Simulation summary

With PBEsol, we obtain for the (112) face of tetragonal PtOsZr$_2$Sb$_2$ in P$\bar{4}$m2, no. 115 a surface formation energy of 1.78 J/m^2.
With r2SCAN+rVV10, we obtain for the (101) face of tetragonal GaZnBa$_4$N$_4$ in I4$_1$/amd, no. 141 a surface formation energy of 0.60 J/m^2.
With r²SCAN, we obtain for the (213) face of tetragonal Pt$_3$Mg$_4$H$_4$ in I4/mmm, no. 139 a surface formation energy of 1.00 J/m^2.
With r²SCAN, we obtain for the (100) surface of LiSr6Mg23 in Fm-3m a surface formation energy of 0.64 J/m^2.
With r²SCAN, we obtain for the (3$\bar{1}$$\bar{2}$1) face of rhombohedral Ta$_3$HfO$_6$ in R$\bar{3}$, no. 148 a surface formation energy of 1.38 J/m^2.
With r²SCAN, we obtain for the (001) face of tetragonal yttrium oxide fluoride a surface formation energy of 1.01 J/m^2.
With r²SCAN, we obtain for the (11$\bar{2}$0) face of hexagonal Al$_6$Ga$_3$Co$_2$Sr in P6/mmm, no. 191 (nonmagnetic calculation) a surface formation energy of 1.39 J/m^2.
Calculations on the (110) face of monoclinic Os$_2$GeP$_2$S in Pm, no. 6 with r²SCAN (remark: may be polar) yield a surface formation energy of 1.51 J/m^2.
With r2SCAN+rVV10, we obtain for the (010) face of orthorhombic Sr$_5$Sb$_2$O$_2$ in Ima2, no. 46 a surface formation energy of 0.74 J/m^2.
Calculations on the (101) surface of Ag2HgSnS4 in I-42m with r2SCAN+rVV10 yield a surface formation energy of 0.45 J/m^2.
With r2SCAN+rVV10, we obtain for the (001) surface of Na3PSe4 in P-421c a surface formation energy of 0.39 J/m^2.
Calculations on the (10$\bar{1}$4) face of hexagonal Sb$_2$Se$_2$S in P6$_3$mc, no. 186 with r2SCAN+rVV10 yield a surface formation energy of 0.33 J/m^2.
Calculations on the (011) face of orthorhombic W$_2$HfN$_4$ in Pnnm, no. 58 with r²SCAN yield a surface formation energy of 2.60 J/m^2.
With r²SCAN, we obtain for the (310) surface of BaCu2Zn9 in I41/amd a surface formation energy of 1.07 J/m^2.
With r2SCAN+rVV10, we obtain for the (012) face of orthorhombic RhNbGe in Pnma, no. 62 a surface formation energy of 2.53 J/m^2.
Calculations on the (401) surface of Pb2Se5 in P21212 with r2SCAN+rVV10 yield a surface formation energy of 0.39 J/m^2.
Calculations on the (100) face of tetragonal CuLi$_2$Sb in P4/nmm, no. 129 with r²SCAN yield a surface formation energy of 0.50 J/m^2.
Calculations on the (310) face of tetragonal PtMnO$_4$ in I4$_1$md, no. 109 with r²SCAN (remark: may be polar) yield a surface formation energy of 1.56 J/m^2.
With r²SCAN, we obtain for the (101) face of tetragonal W$_2$Na$_2$O$_5$N in P4/mmm, no. 123 a surface formation energy of 1.12 J/m^2.
With r2SCAN+rVV10, we obtain for the (211) face of tetragonal ZnCdGe$_2$As$_4$ in I$\bar{4}$, no. 82 a surface formation energy of 0.79 J/m^2.
Calculations on the (101) face of monoclinic NiFeB$_2$ in P2$_1$/m, no. 11 with r²SCAN yield a surface formation energy of 2.27 J/m^2.
With r²SCAN, we obtain for the (110) surface of BePdSe2 in P-4m2 a surface formation energy of 0.73 J/m^2.
Calculations on the (010) surface of Zn2SiS2 in Imm2 with r²SCAN yield a surface formation energy of 0.46 J/m^2.
Calculations on the (101) face of tetragonal Ti$_3$PbO$_7$ in I$\bar{4}$m2, no. 119 with r²SCAN yield a surface formation energy of 0.71 J/m^2.
Calculations on the (311) face of cubic RuMoGe in F$\bar{4}$3m, no. 216 with r2SCAN+rVV10 yield a surface formation energy of 2.51 J/m^2.
Calculations on the (100) face of cubic Sn$_4$Pt$_3$IrHf$_4$ in P$\bar{4}$3m, no. 215 with r²SCAN yield a surface formation energy of 1.81 J/m^2.
Calculations on the (11$\bar{1}$) face of monoclinic ZnI$_3$ in C2, no. 5 with r²SCAN (remark: may be polar) yield a surface formation energy of 0.19 J/m^2.
Calculations on the (111) face of tetragonal HfGe$_2$N$_4$ in P4$_1$22, no. 91 with r²SCAN yield a surface formation energy of 1.52 J/m^2.
Calculations on the (101) face of orthorhombic PdFe$_2$ in Immm, no. 71 with r²SCAN yield a surface formation energy of 1.99 J/m^2.
With r²SCAN, we obtain for the (10$\bar{1}$2) face of trigonal Ge$_2$Te$_3$ in P$\bar{3}$1m, no. 162 a surface formation energy of 0.13 J/m^2.
Calculations on the (041) surface of Ba3Ir in Cmcm with r2SCAN+rVV10 (remark: perhaps lowered by a distortion) yield a surface formation energy of 0.31 J/m^2.
Calculations on the (0001) face of hexagonal GST-124 with r2SCAN+rVV10 yield a surface formation energy of 0.16 J/m^2.